Calculated properties

Compound  Case  Theory  Remark  Result
CH2-bridged OSG (SiCOH) with CH2 at 25% of the bridging sites (modeled as Si32C16O48H32)  reaction Si-O + H2O → Si-OH + H-O of one molecule with one Si-O bond, activated complex for one scissile bond of 1.63 Å, chosen for a low-energy TS, Si under attack linked to 3 O and 1 C, leaving-group O linked to 2 Si at 138° to that bond  r2SCAN+rVV10  the glass is a bond-switching model; the highest of 2 saddles  interatomic distance from the attacked Si center to the leaving-group O 2.26 Å; distance between the attacked Si and the O of the molecule 1.71 Å; distance of the transferred hydrogen atom from the molecule's oxygen atom 1.78 Å; internuclear distance r from the migrating H to the leaving-group O 0.98 Å
amorphous SiOₓ with x = 1.75 (modelled as Si40O70)  reaction Si-O + NH3 → Si-NH2 + H-O of one molecule with one Si-O bond, at one 1.61 Å bond picked as typical, with the attacked Si bonded to 4 O, and the leaving O to 2 Si at an angle of 142° to the bond, at the transition state  r2SCAN+rVV10  the glass is a bond-switching model  interatomic distance from the attacked Si center to the leaving-group O 2.27 Å; distance between the attacked Si and the N of the molecule 1.78 Å; distance of the transferred hydrogen atom from the molecule's nitrogen atom 1.47 Å; internuclear distance r from the migrating H to the leaving-group O 1.06 Å
La2Si2O7 (amorphous)  reaction Si-O + H2O → Si-OH + H-O of one molecule with one Si-O bond, at one 1.59 Å bond picked for a low transition state, with the attacked Si bonded to 4 O, and the leaving O to 1 Si and 2 La at angles of 105° and 141° to the bond, with the molecule beside it, before it reacts  r2SCAN+rVV10  a learned potential made the glass; other bonds change too  interatomic distance from the attacked Si center to the leaving-group O 1.59 Å; distance between the attacked Si and the O of the molecule 2.93 Å; distance of the transferred hydrogen atom from the molecule's oxygen atom 1.11 Å; internuclear distance r from the migrating H to the leaving-group O 3.98 Å
amorphous SiO2 (OH/Si = 1/6, modeled as Si36O75H6)  reaction Si-O + H2O → Si-OH + H-O of one molecule with one Si-O bond, precursor state, intact molecule beside a representative 1.62 Å bond in a 142° Si–O–Si bridge, target Si bound to 4 O, departing O to 2 Si  r2SCAN+rVV10  the glass is a bond-switching model  interatomic distance from the attacked Si center to the leaving-group O 1.62 Å; distance between the attacked Si and the O of the molecule 3.93 Å; distance of the transferred hydrogen atom from the molecule's oxygen atom 0.97 Å; internuclear distance r from the migrating H to the leaving-group O 3.71 Å
organosilicate glass (SiCOH) with CH3/Si = 2/3 (Si27C18O45H54 model)  reaction Si-O + HCl → Si-Cl + H-O of one molecule with one Si-O bond, at one typical 1.62 Å bond of the attacked SiO4 unit, leaving O shared by 2 Si with a bond angle of 139°, product-state values  r2SCAN+rVV10  the glass is a bond-switching model  interatomic distance from the attacked Si center to the leaving-group O 3.25 Å; distance between the attacked Si and the Cl of the molecule 2.03 Å; distance of the transferred hydrogen atom from the molecule's chlorine atom 3.30 Å; internuclear distance r from the migrating H to the leaving-group O 0.96 Å
ordinary-density a-SiO2 constructed with a bond-switching algorithm  reaction Si-O + H2O → Si-OH + H-O of one molecule with one Si-O bond, precursor state, intact molecule beside a representative 1.6 Å bond in a 156° Si–O–Si bridge, target Si bound to 4 O, departing O to 2 Si  r2SCAN+rVV10  the glass is a bond-switching model  interatomic distance from the attacked Si center to the leaving-group O 1.60 Å; distance between the attacked Si and the O of the molecule 3.51 Å; distance of the transferred hydrogen atom from the molecule's oxygen atom 0.97 Å; internuclear distance r from the migrating H to the leaving-group O 3.84 Å
borophosphosilicate glass (Si28B6P4O75, B:P:Si = 3:2:14)  reaction Si-O + HF → Si-F + H-O of one molecule with one Si-O bond, molecule alongside, prior to cleavage of one 1.6 Å bond chosen for its low-lying saddle point, between the attacked Si (bonded to 4 O) and the leaving O (bonded to 2 Si, angle at O 138°)  r2SCAN+rVV10  the glass is a bond-switching model  interatomic distance from the attacked Si center to the leaving-group O 1.60 Å; distance between the attacked Si and the F of the molecule 3.19 Å; distance of the transferred hydrogen atom from the molecule's fluorine atom 0.98 Å; internuclear distance r from the migrating H to the leaving-group O 2.31 Å
OSG network (SiCOH) of composition Si22C22O33H66 with as many CH3 groups as silicon atoms  reaction Si-O + HCl → Si-Cl + H-O of one molecule with one Si-O bond, at one 1.64 Å bond picked for a low transition state, with the attacked Si bonded to O at 1.62, O at 1.64, O at 1.65 and C at 1.84 Å, and the leaving O to 2 Si at an angle of 127° to the bond, with the molecule beside it, before it reacts  r2SCAN+rVV10  the glass is a bond-switching model  interatomic distance from the attacked Si center to the leaving-group O 1.66 Å; distance between the attacked Si and the Cl of the molecule 3.78 Å; distance of the transferred hydrogen atom from the molecule's chlorine atom 1.31 Å; internuclear distance r from the migrating H to the leaving-group O 1.78 Å